According to LDA, a substitutional O impurity at the N site (site 2 of 4) in scandium aluminum nitride (Sc5AlN6) (space group P2/m) (1 out of 12) (remark: doubtful: it includes the strain energy of another functional's geometry) has a substitution energy E_sub of -3.2 eV.
According to LDA, the Ti-Co compound TiCo (space group R-3m) has a mean density of states in a window of roughly ±0.4 eV centred on EF of 1.145 states/eV per atom.
According to PBEsol+D3, the rutile-type calcium dibromide(0 0 1) surface (4.4 Å slab) has a VBM depth below vacuum of 7.4 eV.
According to PBE, the (11-20) surface of delta-AuSn (space group P63/mmc) (8.6 Å film) has a mean density of states in a window of roughly ±0.2 eV centred on EF of 0.417 states/eV per atom.